Calculated properties

| formula | space group | system | method | result |
|---|---|---|---|---|
| Sr7CaMnTi7O24 | R3m, #160 | - | r²SCAN+U+rVV10 | ρ_calc 5.07 g/cm³; formation energy with respect to competing phases 11 meV atom⁻¹ |
| Ba16Cu31InO32 | C2/m | (10-1) surface | r2SCAN | γ_surf 0.62 J/m^2 |
| InSbTe3 | R3m, #160 | - | r²SCAN+rVV10 | magnetic moment per atom 0.00 μB per atom |
| magnesium hexafluorostannate | Fm-3m, #225 | - | r2SCAN | formation energy -3.16 eV atom⁻¹ |
| Ti5Si3B | P6_3/mcm, #193 | - | r2SCAN | V/N 13.9 Å^3/atom |
| wurtzite-derived zinc silicon nitride | - | face: (1 0 0), atoms: as cut | a search for surface states (r²SCAN) | calculated total in-gap energy width of surface states 3.50 eV; calculated energy by which filled surface states extend into the bandgap 1.30 eV; calculated extension of empty surface states into the gap from the conduction band edge 2.20 eV |
| Cd2GeS4 | I-42m | (101) surface | the study of adsorption in HSE06+D4 (starting from r²SCAN's structures) | energy change on hydrogen adsorption using the HSE06 hybrid functional with Grimme's D4 dispersion 1.03 eV |
| strontium zinc arsenide SrZn2As2 | Pnma, #62 | - | r2SCAN | formation energy -0.79 eV atom⁻¹ |